First-principles data

When KBaMo$_{6}$Te$_{6}$ (P$\bar{6}$, #174) is calculated with PET-OMat-S (machine-learned potential), the G$_{VRH}$ is 19.64 GPa, the Young's modulus (Voigt–Reuss–Hill average) is 49.66 GPa, the highest Γ-point phonon frequency of the simulation cell is 261.4 cm-1, the energy of mixing ΔE$_{mix}$ (reference states: BaMo$_{3}$Te$_{3}$ and KMo$_{3}$Te$_{3}$, both in space group P63/m) is -8.073 meV atom⁻¹, the ν$_{VRH}$ is 0.265 and the longitudinal acoustic velocity (polycrystalline average) is 3.045 km s⁻¹. When InSnSb (P3m1, #156) is calculated with SevenNet-l3i5 (machine-learned potential), the G$_{VRH}$ is 10.58 GPa, the Young's modulus (Voigt–Reuss–Hill average) is 28.35 GPa, the elastic constant C$_{11}$ is 45.36 GPa, the elastic constant C$_{12}$ is 20.42 GPa, the elastic constant C$_{13}$ is 24.85 GPa and the elastic constant C$_{33}$ is 35.03 GPa. When BaCaCuN (Cmcm, #63) is calculated with PET-OMat-S (machine-learned potential), the G$_{VRH}$ is 23.02 GPa, the Young's modulus (Voigt–Reuss–Hill average) is 58.03 GPa, the highest Γ-point phonon frequency of the simulation cell is 383.7 cm-1, the ν$_{VRH}$ is 0.260, the longitudinal acoustic velocity (polycrystalline average) is 4.024 km s⁻¹ and the polycrystalline transverse sound velocity is 2.290 km s⁻¹. We ran PET-MAD-S 1.6+D3(BJ) (machine-learned potential) on Zr$_{2}$Sn$_{2}$S$_{7}$Se (Pm, #6) and found that its G$_{VRH}$ is 20.17 GPa, its Young's modulus (Voigt–Reuss–Hill average) is 50.53 GPa and its ν$_{VRH}$ is 0.253. We ran PET-OMAD-S (machine-learned potential) on Ca$_{2}$Ga$_{3}$Al (Cm, #8) and found that its G$_{VRH}$ is 32.34 GPa, its Young's modulus (Voigt–Reuss–Hill average) is 80.20 GPa, its ν$_{VRH}$ is 0.240, its longitudinal acoustic velocity (polycrystalline average) is 4.729 km s⁻¹, its polycrystalline transverse sound velocity is 2.767 km s⁻¹ and its θ$_{D}$ from elastic constants is 332.6 K. When ZnInF$_{6}$ (R$\bar{3}$, #148) is calculated with SevenNet-0 (machine-learned potential), the G$_{VRH}$ is 13.24 GPa, the Young's modulus (Voigt–Reuss–Hill average) is 28.03 GPa, the elastic constant C$_{11}$ is 25.26 GPa, the elastic constant C$_{12}$ is -7.00 GPa, the elastic constant C$_{13}$ is 8.43 GPa and the elastic constant C$_{33}$ is 38.12 GPa. We ran DFT-PBEsol on Pb3SSeTe (C2/m) and found that its G$_{VRH}$ is 28.81 GPa, its Young's modulus (Voigt–Reuss–Hill average) is 72.72 GPa, its ν$_{VRH}$ is 0.262, its longitudinal acoustic velocity (polycrystalline average) is 3.300 km s⁻¹ and its polycrystalline transverse sound velocity is 1.874 km s⁻¹. We ran PET-MAD-S 1.6 (machine-learned potential) on Pt$_{2}$CuZn (I4/mmm, #139) and found that its G$_{VRH}$ is 63.15 GPa, its Young's modulus (Voigt–Reuss–Hill average) is 170.3 GPa, its elastic constant C$_{11}$ is 267.7 GPa, its elastic constant C$_{12}$ is 135.6 GPa, its elastic constant C$_{13}$ is 168.9 GPa and its elastic constant C$_{33}$ is 208.8 GPa. When IrRhZnSn (F-43m) is calculated with MACE-MPA-0 (machine-learned potential), the G$_{VRH}$ is 40.65 GPa, the Young's modulus (Voigt–Reuss–Hill average) is 113.5 GPa, the elastic constant C$_{11}$ is 196.2 GPa, the elastic constant C$_{12}$ is 173.4 GPa, the elastic constant C$_{44}$ is 87.96 GPa and the ν$_{VRH}$ is 0.396. When Ta$_{7}$Ag (Im$\bar{3}$m, #229) is calculated with EAM (force field), the G$_{VRH}$ is 63.35 GPa, the Young's modulus (Voigt–Reuss–Hill average) is 168.8 GPa, the elastic constant C$_{11}$ is 225.5 GPa, the elastic constant C$_{12}$ is 139.2 GPa, the elastic constant C$_{44}$ is 81.93 GPa and the highest Γ-point phonon frequency of the simulation cell is 185.8 cm-1. When Rb$_{8}$Na$_{4}$Bi$_{3}$As (Imm2, #44) is calculated with MACE-MPA-0 (machine-learned potential), the G$_{VRH}$ is 6.33 GPa, the Young's modulus (Voigt–Reuss–Hill average) is 15.67 GPa, the highest Γ-point phonon frequency of the simulation cell is 137.8 cm-1, the energy of mixing ΔE$_{mix}$ (reference states: Rb$_{2}$NaBi and Rb$_{2}$NaAs, both in space group P63/mmc) is 7.665 meV atom⁻¹, the ν$_{VRH}$ is 0.237 and the longitudinal acoustic velocity (polycrystalline average) is 2.294 km s⁻¹. We ran MACE-MPA-0 (machine-learned potential) on Zr$_{3}$Ti$_{4}$As$_{4}$ (Immm, #71) and found that its G$_{VRH}$ is 66.58 GPa, its Young's modulus (Voigt–Reuss–Hill average) is 176.6 GPa and its ν$_{VRH}$ is 0.326. When Ti4SiC2 (Cmcm) is calculated with PET-OMAD-S (machine-learned potential), the G$_{VRH}$ is 108.5 GPa, the Young's modulus (Voigt–Reuss–Hill average) is 269.7 GPa, the highest Γ-point phonon frequency of the simulation cell is 617.5 cm-1, the ν$_{VRH}$ is 0.243, the longitudinal acoustic velocity (polycrystalline average) is 8.283 km s⁻¹ and the polycrystalline transverse sound velocity is 4.828 km s⁻¹. We ran PET-MAD-S 1.6 (machine-learned potential) on La$_{4}$H$_{11}$F (Cm, #8) and found that its G$_{VRH}$ is 41.61 GPa, its Young's modulus (Voigt–Reuss–Hill average) is 102.4 GPa, its highest Γ-point phonon frequency of the simulation cell is 1239 cm-1, its energy of mixing ΔE$_{mix}$ (reference states: LaF$_{3}$ and LaH$_{3}$, both in space group P63/mmc) is 9.600 meV atom⁻¹, its ν$_{VRH}$ is 0.231 and its longitudinal acoustic velocity (polycrystalline average) is 4.938 km s⁻¹. When La$_{3}$MnFeSb$_{3}$O$_{14}$ (R$\bar{3}$m, #166) is calculated with SevenNet-0 (machine-learned potential), the G$_{VRH}$ is 67.30 GPa, the Young's modulus (Voigt–Reuss–Hill average) is 174.7 GPa, the elastic constant C$_{11}$ is 226.8 GPa, the elastic constant C$_{12}$ is 93.08 GPa, the elastic constant C$_{13}$ is 103.9 GPa and the elastic constant C$_{33}$ is 244.4 GPa. When ZrSnS$_{4}$ (P2$_{1}$, #4) is calculated with PET-OMAD-S (machine-learned potential), the G$_{VRH}$ is 28.41 GPa, the Young's modulus (Voigt–Reuss–Hill average) is 75.38 GPa, the ν$_{VRH}$ is 0.327, the longitudinal acoustic velocity (polycrystalline average) is 5.020 km s⁻¹, the polycrystalline transverse sound velocity is 2.547 km s⁻¹ and the θ$_{D}$ from elastic constants is 306.2 K.